At the rev-vdW-DF2 level, the band of the Si-O stretch of OH bonded to Si (mixed with the bend of OH bonded to Si; motion of the slab's own bonds; 3 modes per cell) at the reacting site before the step O-H* + MoOCl4 → O-MoOCl3* + HCl on Q³ α-cristobalite SiO2(101) surface (4.9 SiOH nm⁻²) (computational cell 1.6 nm² in area) (remark: such values missed their lab check in r2SCAN+rVV10) shows a harmonic wavenumber (intensity-weighted mean) of 893 cm-1.
At the B3LYP-D4/C-PCM level, aqueous-phase Si–C bond cleavage by H2O in Si(OH)3-CH2SiH3 (SiC or SiCO cluster model) (microsolvated by 4 additional waters, in pure water, associative channel) (remark: this method missed its lab check) shows a Gibbs energy rise at 25 °C (between the two points that set ωB97M-V's barrier) of 192.2 kJ/mol.
According to transition-state theory on rev-vdW-DF2//r2SCAN+rVV10, the reaction C3H9OSi* + H2 → C3H10OSi + H* at a full inhibitor layer of (dimethylamino)trimethylsilane (bound by SiMe3(NMe2) + H* → SiC3H9* + C2H7N; 3.9 per nm²) on amorphous Ta2O5 with 4.7 OH per 100 Å² of surface (at a gas pressure of 10 Pa, in a 1.27 nm² simulation cell) (remark: r2SCAN+rVV10 missed its lab check on layers' densities and losses; one patch of a glass that a learned potential made; the slab has a lower form) has a Arrhenius activation energy of the reaction from the adsorbed state (250 °C) of 1.61 eV, a log10 of the rate constant of the reaction from the adsorbed state in s⁻¹ (250 °C) of -5.9 and a log10 of the reaction probability per collision (250 °C) of -18.6.
At the HSE06 on r2SCAN geometries level, an In atom (bonded to 6 O at 2.11 to 2.39 Å) in a-InGaZnO4 obtained at a quenching rate of 3 K ps⁻¹ (undefected host, quenched structure no. 7) (remark: such values missed their lab check, which had only other elements; a learned potential made the glass) shows a quadrupole coupling C_Q of ¹¹⁵In of 256 MHz.